formula & space group & case & functional & remark & result \\
\hline
gas-phase reaction InCl(NMe2)2 → In(NMe2)2 + Cl & - & - & ωB97M-V//PBE0-D3(BJ) & not checked against measurements; a structure keeps a stray imaginary mode & bond dissociation enthalpy, ΔH_298 399.3 kJ/mol; Δ$_r$G (298 K, 1 bar) 361 kJ/mol; Δ$_r$G (500 K, 1 bar) 332 kJ/mol; Δ$_r$G (700 K, 1 bar) 302 kJ/mol \\
Pd & Fm-3m & coherent twin boundary on (111) & LDA on r2SCAN geometries & not checked against measurements & fault energy per unit area 86.9 mJ/m² \\
surface reaction CHCHCCH$_2$O(ads) + O(ads) → CHCHCCHO(ads) + OH(ads) on Ru(10$\bar{1}$5) & - & - & harmonic transition-state theory on rev-vdW-DF2 & this method missed its lab check on barriers & lg(k$_f$/s⁻¹) at 200 °C, site-normalised, unit coverages -2.6; lg(k$_f$/s⁻¹) at 300 °C, site-normalised, unit coverages 0.2; lg(k$_f$/s⁻¹) at 400 °C, site-normalised, unit coverages 2.2; log10(k$_{rev}$/s⁻¹) at 300 °C, per site at unit coverages -0.8 \\
the reaction cyclo[CH(SiCl3)CHCHCHCH]* → cyclo[CH(SiCl2)CHCHCHCH]* + Cl* on Ni/Si-terminated NiSi(010) (axes b < a < c) & - & - & r2SCAN+rVV10//rev-vdW-DF2 & not checked against measurements & reaction energy with each species adsorbed separately -1.08 eV \\